compound	system	theory	remark	result
bixbyite yttrium oxide	interstitial hydrogen (H_i), charge +1, atom: Y with 6 O at 2.17 to 2.68 Å, 3.7 Å from the defect	r2SCAN ΔSCF	such values missed their lab check, which had only other elements	ΔEB(Y 3d) relative to the same site in the perfect lattice 0.54 eV; Y 3d core-level shift with respect to the site-averaged pristine bulk value 0.51 eV; initial-state contribution to the Y 3d core-level shift relative to the same site in the perfect crystal 0.54 eV; final-state term of the Y 3d CLS (referenced to the equivalent site in the defect-free bulk) 0.00 eV
a-Y2O3/a-SiO2 stack	Y atom (bonded to 5 O at 2.14 to 2.32 Å; 2.1 Å into the amorphous Y2O3 from the interface) in a stack	HSE06 ΔSCF	atoms' shifts narrowly missed their lab check; one small model of the interface	EB − ⟨EB⟩ for Y 3d (average taken inside the amorphous Y2O3) 0.52 eV